Simulation summary

We ran r2SCAN on Ca₂MnTaO₆ in P-1, #2 and found that its magnetization M is 0.0 μB/atom.

We ran rev-vdW-DF2 on TaSe3 in P21/m and found that its magnetization M is 0.0 μB/atom.

When Li₂Cr₂O₇ in C2/c, #15 is calculated with r2SCAN, the magnetization M is 0.0 μB/atom.

When FeGe₁₅Te₈Se₈ in P1, #1 is calculated with r2SCAN, the magnetization M is 0.0 μB/atom.

When orthorhombic perovskite BaHfS₃ is calculated with r2SCAN+rVV10, the magnetization M is 0.0 μB/atom.

When Y₂ZnS₄ thiospinel is calculated with r2SCAN, the magnetization M is 0.0 μB/atom.

We ran r2SCAN on Ti₃Pd₄ in I4/mmm, #139 and found that its magnetization M is 0.0 μB/atom.

When monoclinic GeAs in C2/m, #12 is calculated with r2SCAN+D4, the magnetization M is 0.0 μB/atom.

We ran r2SCAN+rVV10 on Ga₃AsTeSe₂ in Cm, #8 and found that its magnetization M is 0.0 μB/atom.

We ran r2SCAN+U on CsWF₇ in Pa-3, #205 and found that its magnetization M is 0.0 μB/atom.

When MnAl₂ in P4/mmm, #123 is calculated with r2SCAN, the magnetization M is 0.0 μB/atom.

We ran r2SCAN on CeCuZnP₂ in P3m1, #156 (remark: the magnetic order is undecided) and found that its magnetization M is 0.0 μB/atom.

We ran r2SCAN on Y₅AuTe₄ in P-1, #2 and found that its magnetization M is 0.0 μB/atom.

When LuMoO₄ in P2/c, #13 is calculated with r2SCAN+rVV10, the magnetization M is 0.0 μB/atom.

We ran r2SCAN on GeNbSe in P4/nmm and found that its magnetization M is 0.0 μB/atom.

We ran r2SCAN on Sr16YSc31O64 in Cm and found that its magnetization M is 0.0 μB/atom.

When Pr2InTe in R-3m is calculated with r2SCAN+rVV10 (remark: 4f moments left out), the magnetization M is 0.0 μB/atom.

When NaGaSi2O6 in C2/c is calculated with HSE06, the magnetization M is 0.0 μB/atom.

When MnNi₁₅Al₄ in P4/mmm, #123 is calculated with r2SCAN, the magnetization M is 0.5 μB/atom.

We ran PBEsol on HfCuGe in Pnma, #62 and found that its magnetization M is 0.0 μB/atom.

When CoHf₂N₂ in I4/mmm, #139 is calculated with r2SCAN, the magnetization M is 0.2 μB/atom.

When Fe₃Pt₄Ag in P4/mmm, #123 is calculated with r2SCAN, the magnetization M is 1.4 μB/atom.

We ran r2SCAN on Rh₂Sn in Pnma, #62 (remark: the magnetic order is undecided) and found that its magnetization M is 0.1 μB/atom.

We ran HSE06 on KLaCr₂O₈ in P2₁/c, #14 and found that its magnetization M is 0.0 μB/atom.